Calculated properties

clean Ru(0001) surface, reaction [C6H5O]* + Hf(NMe2)4 → NMe2* + [C6H5O]Hf(NMe2)3* (Hf(NMe2)4 = tetrakis(dimethylamido)hafnium) at a full inhibitor layer of phenol (bound by phenol → C6H5O* + ½ H2; 2.5 per nm²), A = 1.57 nm² per cell by r2SCAN+rVV10 (remark: not checked against measurements) → reaction energy from the separated reactants to the adsorbed products -0.56 eV
a-SiO2 with an OH site density of 4.1 sites/nm², reaction O-H* + Ta(NtBu)(NMe2)3 → O-Ta(NtBu)(NMe2)2* + HNMe2 (Ta(NtBu)(NMe2)3 = (tert-butylimido)tris(dimethylamido)tantalum) at a full inhibitor layer of (dimethylamino)trimethylsilane (bound by SiMe3(NMe2) + H* → SiC3H9* + C2H7N; 2.8 per nm²), A = 1.45 nm² per cell by rev-vdW-DF2//r2SCAN+rVV10 (remark: not checked against measurements; one patch of a glass that a learned potential made; the slab has a lower form) → reaction energy from the separated reactants to the adsorbed products 0.90 eV, reaction energy between isolated reactants and isolated products 1.04 eV
clean TiN (100) facet, reaction [C6H5S]* + MoCl5 → Cl* + [C6H5S]MoCl4* at a full inhibitor layer of benzenethiol (bound by PhSH → C6H5S* + ½ H2; 2.8 per nm²), A = 1.78 nm² per cell by rev-vdW-DF2//r2SCAN+rVV10 (remark: not checked against measurements; in the adsorbed product the ligand only bridges to the surface) → reaction energy from the separated reactants to the adsorbed products -2.30 eV
a-HfO2 with an OH site density of 6.7 sites/nm², reaction O-H* + GeCl4 → O-GeCl3* + HCl, A = 1.19 nm² per cell by rev-vdW-DF2//r2SCAN+rVV10 (remark: not checked against measurements; one patch of a glass that a learned potential made) → reaction energy from the separated reactants to the adsorbed products -0.61 eV, reaction energy between isolated reactants and isolated products -0.30 eV, energy of desorption of the volatile product 0.31 eV
(0001) surface of β-Si3N4 bearing 6.0 Si-H bonds and 6.0 NH groups per square nanometer, reaction N-H* + Ru(EtCp)2 → N-Ru(EtCp)* + EtCpH (Ru(EtCp)2 = bis(ethylcyclopentadienyl)ruthenium), A = 1.50 nm² per cell by ωB97M-V//r2SCAN+rVV10 (remark: not checked against measurements; the gaseous product is hardly bound there) → reaction energy from the separated reactants to the adsorbed products 2.36 eV
clean W(110) surface, reaction C8H18O3P* → C8H18O2P* + O* at a full inhibitor layer of octylphosphonic acid (bound by OctPO3H2 → PC8H18O3* + ½ H2; 5.4 per nm²), A = 1.48 nm² per cell by r2SCAN+rVV10 (remark: this method missed its lab check on layers' densities and losses; the products may lie far above their lowest places) → ΔE_rxn (adsorbed products) -0.28 eV
amorphous MoO3 with an OH density of 4.1 nm⁻², as a model of native Mo oxide, reaction Ru(EtCp)2 → C14H17Ru* + H* (by C-H scission; Ru(EtCp)2 = bis(ethylcyclopentadienyl)ruthenium) at a full inhibitor layer of butylphosphonic acid (bound by BuPO3H2 + OH* → PC4H10O3* + H2O; 3.4 per nm²), less one molecule per cell,, A = 1.46 nm² per cell by rev-vdW-DF2//r2SCAN+rVV10 (remark: not checked against measurements; its electronic state is in doubt; may be too low, as electrons probably enter the slab's coarsely sampled conduction band; one patch of a glass that a learned potential made; the reference layer relaxed to a lower form) → reaction energy from the separated reactants to the adsorbed products 0.23 eV
clean Cu(111) surface, reaction 2 PC8H18O3* → PC8H18O2* + PC8H17O3* + HO* at a full inhibitor layer of octylphosphonic acid (bound by OctPO3H2 → PC8H18O3* + ½ H2; 5.4 per nm²), A = 1.48 nm² per cell by optB88-vdW//r2SCAN+rVV10 (remark: r2SCAN+rVV10 missed its lab check on layers' densities and losses; other bonds change too; the products may lie far above their lowest places) → ΔE_rxn (adsorbed products) 2.22 eV
bare Si-Co-Si-terminated CoSi2(111) surface, reaction MoO2Cl2 → MoO2Cl* + Cl* at a full inhibitor layer of (dimethylamino)trimethylsilane (bound by SiMe3(NMe2) → SiC5H14N* + H*; 2.7 per nm²), less one molecule per cell,, A = 1.10 nm² per cell by r2SCAN+rVV10 (remark: not checked against measurements) → reaction energy from the separated reactants to the adsorbed products -3.38 eV
bare Pt(111), reaction Hf(MeCp)2Me(OMe) → C14H19HfO* + H* (by C-H scission; Hf(MeCp)2Me(OMe) = methoxo(methyl)bis(methylcyclopentadienyl)hafnium), 1.07 nm² cell by RPBE//r2SCAN+rVV10 (remark: not checked against measurements; its electronic state is in doubt) → reaction energy from the separated reactants to the adsorbed products 0.49 eV
clean Mo(110) surface, reaction CoCp(CO)2 → C7H4CoO2* + H* (by C-H scission; CoCp(CO)2 = dicarbonyl(cyclopentadienyl)cobalt), A = 1.12 nm² per cell by rev-vdW-DF2//r2SCAN+rVV10 (remark: not checked against measurements) → reaction energy from the separated reactants to the adsorbed products -4.40 eV
bare Rh(111), reaction Ru(EtCp)2 → C14H17Ru* + H* (by C-H scission; Ru(EtCp)2 = bis(ethylcyclopentadienyl)ruthenium), 0.99 nm² cell by optB88-vdW//r2SCAN+rVV10 (remark: not checked against measurements; its electronic state is in doubt; r2SCAN+rVV10's magnetism here may be an artefact) → reaction energy before product desorption, relative to the separated reactants, with the surface annealed -2.41 eV
Si(100)-(2×1), with one Cl on each dimer atom, reaction Ru(PhEt)(Et-chd) → Ru(PhEt)* + Et-chd (Ru(PhEt)(Et-chd) = (1-ethyl-1,4-cyclohexadiene)(ethylbenzene)ruthenium), 1.18 nm² cell by rev-vdW-DF2//r2SCAN+rVV10 (remark: not checked against measurements) → reaction energy from the separated reactants to the adsorbed products 0.90 eV, reaction energy between isolated reactants and isolated products 1.40 eV, energy of desorption of the volatile product 0.50 eV
a-Ta2O5 with an OH site density of 4.7 sites/nm², reaction [C4H10O3P]* + Ru(tmm)(CO)3 → [C4H10O3P]Ru(tmm)(CO)2* + CO (Ru(tmm)(CO)3 = tricarbonyl(trimethylenemethane)ruthenium) at a full inhibitor layer of butylphosphonic acid (bound by BuPO3H2 + OH* → PC4H10O3* + H2O; 4.7 per nm²), A = 1.27 nm² per cell by rev-vdW-DF2//r2SCAN+rVV10 (remark: not checked against measurements; one patch of a glass that a learned potential made; the separated products may be too high; the slab has a lower form) → reaction energy between isolated reactants and isolated products 2.53 eV
bare TiSi2 (C54) (001), reaction C5H4N* + H2O → pyridine + OH* at a full inhibitor layer of pyridine (bound by pyridine → C5H4N* + H*; 3.8 per nm²), A = 1.57 nm² per cell by RPBE//r2SCAN+rVV10 (remark: r2SCAN+rVV10 missed its lab check on layers' densities and losses; other bonds change too; the slab has a lower form) → reaction energy from the separated reactants to the adsorbed products -1.60 eV, reaction energy between isolated reactants and isolated products -1.39 eV, energy of desorption of the volatile product 0.21 eV
hydroxylated wurtzite ZnO(0001), with 5.6 bridging OH per nm², reaction O-[C3H9Si]* + MoO2Cl2 → O-MoOCl2(O[C3H9Si])* at a full inhibitor layer of (dimethylamino)trimethylsilane (bound by SiMe3(NMe2) + H* → SiC3H9* + C2H7N; 2.8 per nm²), 1.44 nm² cell by rev-vdW-DF2//r2SCAN+rVV10 (remark: not checked against measurements; other bonds change too; the polar slab has an unscreened field) → reaction energy from the separated reactants to the adsorbed products -1.05 eV
native cobalt oxide, modelled as wurtzite CoO(0001) with 5.7 bridging OH/nm², reaction O-H* + SiMe2(NMe2)2 → O-SiMe2(NMe2)* + HNMe2 (SiMe2(NMe2)2 = bis(dimethylamino)dimethylsilane), A = 1.40 nm² per cell by rev-vdW-DF2//r2SCAN+rVV10 (remark: not checked against measurements; this method nearly closes the oxide's gap) → reaction energy from the separated reactants to the adsorbed products -1.40 eV, reaction energy between isolated reactants and isolated products -1.04 eV, energy of desorption of the volatile product 0.36 eV
AlN(0001), with NH2 on three in four of the top Al atoms and NH3 on the rest, carrying the product of N-H* + RuCp2 → N-Ru(C5H5)* + CpH, reaction Ru(C5H5)* + H2 → RuH* + CpH, A = 1.00 nm² per cell by rev-vdW-DF2//r2SCAN+rVV10 (remark: not checked against measurements; a structure isn't fully relaxed; the polar slab has an unscreened field; the reference surface relaxed to a lower form) → reaction energy between isolated reactants and isolated products 3.29 eV, energy of desorption of the volatile product 2.26 eV
amorphous WO3 with an OH density of 4.1 nm⁻², as a model of native W oxide, reaction O-H* + MoO2Cl2 → O-MoO2Cl* + HCl at a full inhibitor layer of trimethoxy(propyl)silane (bound by Si(nPr)(OMe)3 + H* → SiC5H13O2* + CH4O; 2.0 per nm²), A = 1.46 nm² per cell by rev-vdW-DF2//r2SCAN+rVV10 (remark: not checked against measurements; a product has no bond to the surface, and might desorb; a surface atom is drawn up, over an unknown barrier; one patch of a glass that a learned potential made) → reaction energy from the separated reactants to the adsorbed products 0.31 eV
adsorbate-free amorphous Al2O3, reaction [C6H6N]* + Ru(tmm)(CO)3 → [C6H6N]Ru(tmm)(CO)2* + CO (Ru(tmm)(CO)3 = tricarbonyl(trimethylenemethane)ruthenium) at a full inhibitor layer of aniline (bound by aniline → C6H6N* + H*; 2.7 per nm²), A = 1.11 nm² per cell by r2SCAN+rVV10 (remark: not checked against measurements; one patch of a glass that a learned potential made) → reaction energy from the separated reactants to the adsorbed products 0.65 eV, reaction energy between isolated reactants and isolated products 0.80 eV
Si0.5Ge0.5(100)(2×1) at 1 ML H coverage (one H on each dimer atom), reaction Si-H* + RuO4 → Si-(RuO4·H)*, A = 1.22 nm² per cell by rev-vdW-DF2//r2SCAN+rVV10 (remark: not checked against measurements; one random arrangement of the alloy) → reaction energy from the separated reactants to the adsorbed products -2.55 eV
a-InGaZnO4 with an OH site density of 6.9 sites/nm², reaction O-H* + MoOCl4 → O-MoOCl3* + HCl, A = 1.16 nm² per cell by rev-vdW-DF2//r2SCAN+rVV10 (remark: not checked against measurements; one patch of a glass that a learned potential made; other bonds change too; the slab has a lower form) → reaction energy between isolated reactants and isolated products -1.27 eV
Cu2O(100) with 5.6 bridging OH per nm² (a model of copper's native oxide), carrying the product of O-H* + Mo(NMe2)4 → O-Mo(NMe2)3* + HNMe2, reaction Mo(NMe2)3* + H2 → MoH(NMe2)2* + HNMe2, A = 1.43 nm² per cell by HSE06-D3(BJ)//r2SCAN+rVV10 (remark: not checked against measurements) → reaction energy from the separated reactants to the adsorbed products -0.07 eV
hydroxylated monoclinic ZrO2(-111), with 4.5 bridging OH per nm², carrying the product of O-H* + Mo(NMe2)4 → O-Mo(NMe2)3* + HNMe2, reaction Mo(NMe2)3* + H2 → MoH(NMe2)2* + HNMe2 (with further changes of bonds), A = 1.33 nm² per cell by ωB97M-V//r2SCAN+rVV10 (remark: not checked against measurements; a structure isn't fully relaxed; the precursor's own reaction is doubtful) → reaction energy from the separated reactants to the adsorbed products 0.00 eV